Calculations on Y2SnSe4 (yttrium tin selenide) [C2/m, monoclinic] (at 300 kelvin) with r2SCAN+rVV10 yield a 50% thermal conductivity accumulation frequency at 100 nm grain size of 44 cm^-1 and a 90% thermal conductivity accumulation frequency at 100 nm grain size of 164 cm^-1.
With r2SCAN and r2SCAN+rVV10, we obtain for In2S3 (indium sulfide) [Cm, monoclinic] a largest linear electro-optic coefficient of 20.1 pm/V, a (n³r)_max of 391 pm/V and a largest n³r divided by the dielectric constant along the field of 9.74 pm/V.
Calculations on GeF3 [Fm-3m] with r2SCAN yield a closest Ge–F contact distance of 1.80 Å.
With r2SCAN with spin–orbit coupling, we obtain for holes in Ag6SiO4(SeO4) [I41/amd] (remark: The undoped crystal's own electrons and holes change the coefficient by 10 μV/K or more up to 10²⁰ per cm³ at 300 K, up to 10²⁰ at 600 K and up to 10²¹ at 900 K, and the second set's often at heavier doping and lower temperature too. Those values, of which some even have their sign reversed, hang on the gap, and on giving electrons and holes the same relaxation time. r2SCAN can close a real gap. HSE06 gives these bands a gap of 0.81 eV) a 900 K Seebeck coefficient when doped to 1e+18 carriers per cubic centimeter of -79 μV/K, a 900 K Seebeck coefficient when doped to 1e+19 carriers per cubic centimeter of -75 μV/K, a 900 K Seebeck coefficient when doped to 1e+20 carriers per cubic centimeter of -26 μV/K and a 900 K Seebeck coefficient when doped to 1e+21 carriers per cubic centimeter of 70 μV/K.
With r2SCAN and r2SCAN+rVV10, we obtain for h-boron nitride a low-frequency dielectric constant of 5. As measured, it has a static permittivity of 4.15 (hexagonal, ceramic, 298 K, hot-pressed, 100 Hz to 100 MHz).
With r2SCAN, we obtain for Zn4P6N12Te [I-43m] an average volume per atom of 12 A^3/atom.
Calculations on α-hafnium oxide phosphate (at 600 kelvin) with r2SCAN yield a median group speed of heat-carrying modes in the direction of best heat conduction of 2.8 km s⁻¹ and a median lifetime of heat-carrying phonons along the direction of highest thermal conductivity of 2.4 ps.
Calculations on CoAs2 [P21/c] (at 300 K) with r2SCAN yield a lattice thermal conductivity along the a axis within a single 100 nm grain of 15 W/(m K), a lattice thermal conductivity along the b axis within a single 100 nm grain of 18 W/(m K) and a phonon thermal conductivity in the c direction inside one 100 nm grain of 16 W/(m K).